crystal; system; functional; remark; result
(-111)-oriented monoclinic HfO2 with a hydroxylated surface holding 2.3 terminal OH, 2.3 bridged OH and 2.3 H2O per square nanometre; "O atom (in C5HF6O2; bonded to C, and to Hf of the surface) of reacted hexafluoroacetylacetone (enol) (split into C5HF6O2 (on Hf) and H (on O)), surface coverage 0.76 nm⁻²"; r2SCAN ΔSCF on r2SCAN+rVV10 geometries; "not checked against measurements; other products may be lower"; "ΔE_B(O 1s) vs. O bonded to C in gas-phase Hhfac -1.91 eV; initial-state part of the O 1s shift (relative to O bonded to C in gaseous Hhfac) -0.63 eV; O 1s CLS, final-state (screening) term, relative to O bonded to C in gaseous Hhfac -1.28 eV"
hydroxylated hexagonal La2O3(0001), with 10.0 OH per nm²; "surface O atom (bonded to H and 2 La; 0.1 Å above the adsorbate-free surface's top heavy atom) beside reacted HCOOH (split into CHO2 (on La) and H (on O)), coverage 0.83 per nm²"; r2SCAN ΔSCF on r2SCAN+rVV10 geometries; "its lab check passed, but had no case like this; one of several forms of this termination; the surface is metastable, as it has a lower form; the substrate's O line converged slowly; other products may be lower; a little less sure, as it converged slowly"; "ΔE_B(O 1s) relative to the substrate line 2.00 eV; screening component of the substrate-referenced oxygen 1s binding-energy shift 1.45 eV"